{"compound": "clean NiAl(110) slab", "system": "O atom (bonded to C, and to 2 Al of the surface) of intact adsorbed HCHO, coverage 1.08 per nm²", "method": "RPBE ΔSCF on r2SCAN+rVV10 geometries", "remark": "its lab check passed, but had no case like this", "oxygen 1s electron binding energy below the Fermi level after calibration against a single experimental peak [eV]": 531.21}
{"compound": "In-Zn-O in the amorphous phase (In:Zn at. ratio 5:1)", "system": "In atom (neighbours O at 2.11, 2.19, 2.19, 2.25, 2.30 and 2.44 Å; nearest metal In at 3.38 Å; 4.67 Å from the defect) at an O vacancy (charge +1; the missing O was bonded to 3 In; nearest metals In at 2.0 Å, In at 2.0 Å, In at 2.3 Å, Zn at 3.4 Å and Zn at 3.5 Å)", "method": "LAK on r2SCAN geometries", "remark": "a learned potential made the glass; it may ionize in a larger cell; this form is never the stable one in HSE06", "local s spin magnetization inside the PAW sphere [electrons]": 0.003, "l = 1 projected spin population in the atom's PAW augmentation sphere [electrons]": 0.001, "d component of the site-projected spin magnetisation (PAW sphere) [electrons]": 0.000}